{"formula": "BeZn3HgTe5", "sg": "P1", "xc": "DFT-HSE06", "ΔE_mix vs. I-4 BeZn4Te5 and I-4 BeHg4Te5 [meV/atom]": 2.929}
{"formula": "BeZnHg3Te5", "sg": "P1", "xc": "DFT (LDA)", "remark": "doubtful: it includes the strain energy of another functional's geometry", "ΔE_mix vs. I-4 BeZn4Te5 and I-4 BeHg4Te5 [meV/atom]": 3.090}